DFT results

TaSe3 [No. 11], holes in the valence band by r2SCAN + SOC (remark: The undoped crystal's own electrons and holes change the coefficient by 10 μV/K or more up to 10²⁰ per cm³ at 300 K, up to 10²¹ at 600 K and up to 10²¹ at 900 K, and the second set's often at heavier doping and lower temperature too. Those values hang on the overlap, and on giving electrons and holes the same relaxation time. r2SCAN can close a real gap. HSE06 gives these bands no gap) → Seebeck coefficient at 900 K (doping 1e+18 per cm³) 15 μV/K, Seebeck coefficient at 900 K (doping 1e+19 per cm³) 16 μV/K, Seebeck coefficient at 900 K (doping 1e+20 per cm³) 22 μV/K, Seebeck coefficient at 900 K (doping 1e+21 per cm³) 46 μV/K
Li2VO2(PO4) [No. 33], holes in the valence band by r2SCAN + SOC (remark: The holes are so heavy that they may hop rather than move in bands, which the calculation assumes) → Seebeck coefficient at 900 K (doping 1e+18 per cm³) 860 μV/K, Seebeck coefficient at 900 K (doping 1e+19 per cm³) 661 μV/K, Seebeck coefficient at 900 K (doping 1e+20 per cm³) 463 μV/K, Seebeck coefficient at 900 K (doping 1e+21 per cm³) 265 μV/K